DFT results

Formula; Space group; Case; Functional; Remark; Result
Mg₂AgZn₂Hg; C2/m; ε_biax = +1.5% in the (001) plane; PET-OMat-S (machine-learned potential); without LO-TO splitting; highest optical phonon frequency at Γ 234 1/cm
AgZn₂AlTe₄; I4̄2m; -; PBEsol; doubtful; low-frequency dielectric constant 11.5
Cd4Zn2Se5Te; Cm; -; r2SCAN-L; -; hole effective mass mh* harmonically averaged over directions 0.269 mₑ
Li₂CrOF₅; Cm; -; r²SCAN; -; average distance from the Cr site to the atoms in its nearest-neighbour shell 1.537 Å
Lu₃ScC₂F₄; Cm; -; r2SCAN+D3(BJ); doubtful; conduction-band effective mass 0.56 mₑ
Na2BF5; I41/amd; -; r²SCAN; -; enthalpy of formation -3.08 eV per atom
MgCdHgCuO₄; Cm; -; LDA; -; "near-Fermi-level density of states (DOS, window half-width ≈ 0.2 eV) 0.541 states/eV per atom; highest spin magnetic moment among all atomic sites 0.000 μB"
Ca2AuAg; P4/mmm; -; BLYP; -; bulk elastic modulus 45 GPa
LaGaIn₂O₆; R3̄; -; SevenNet-l3i5 (machine-learned potential); -; enthalpy of formation -2.04 eV per atom
Ca₂SrSn₂O₇; I4/mmm; -; BEEF-vdW; -; atomic volume 14.2 Å3/atom
HgCdSTe; R3m; -; r2SCAN0; -; calculated E_gap 0.67 eV
CsAgAsCl₆; C2; -0.5% uniaxial strain parallel to [001]; r²SCAN; -; "length of lattice vector a 7.085 Å; length of lattice vector b 11.47 Å; cell parameter along the c axis 7.499 Å; mass per unit volume 2.886 g/cm3; ⟨dNN⟩ 2.514 Å; shortest center-to-vertex distance in the Ag coordination polyhedron 2.447 Å"
Na₄Be₄AsP₃; I4mm; at p = 6 GPa; r²SCAN; -; change in cell volume -8.760 %
Sc₈S₅O₇; C2; -; PBEsol; -; lowest zone-center optical phonon frequency (negative if imaginary) -30.72 1/cm
PtNiSi; P4/nmm; -; r²SCAN; -; bulk resistivity × MFP, c direction 35.71 10⁻¹⁶ Ω m²
CaAuGe; P6₃/mmc; -; r²SCAN; -; "mass per unit volume 7.716 g/cm3; ⟨dNN⟩ 2.773 Å; length of lattice vector a 4.412 Å; cell parameter along the c axis 7.907 Å; average of the 3 shortest interatomic distances from the Au site 2.547 Å"
Pd₄PtAg₄; I4/mmm; +1% uniaxial strain parallel to [001]; PBEsol; -; atomic volume 15.4 Å3/atom
GeSi₂; P3̄m1; at p = 0.5 GPa; r²SCAN; -; change in cell volume -0.552 %
CaH₂CdO₂Cl₂; P3m1; -; LDA; without LO-TO splitting; highest optical phonon frequency at Γ 3589 1/cm
YInGaAlN₄; Pm; -; r2SCAN+D3(BJ); -; enthalpy of formation -0.96 eV per atom
Mg₂Rh; C2/c; -; PBEsol; -; atomic volume 16.2 Å3/atom
B₄PAsSb₂; R3m; -; PET-OMAD-S (machine-learned potential); without LO-TO splitting; highest optical phonon frequency at Γ 752 1/cm
Cu₃AlS₄; I4̄2m; -; PBEsol; -; "near-Fermi-level density of states (DOS, window half-width ≈ 0.2 eV) 0.666 states/eV per atom; Voigt–Reuss–Hill shear modulus 23.55 GPa; Hill Young's modulus EH 65.14 GPa; second-order elastic constant C11 106.3 GPa; second-order elastic constant C12 86.85 GPa; second-order elastic constant C13 83.08 GPa"
CaAuP; Cmcm; -; PET-OMat-S+D3(BJ) (machine-learned potential); -; highest Γ-point phonon frequency of the simulation cell 330.9 1/cm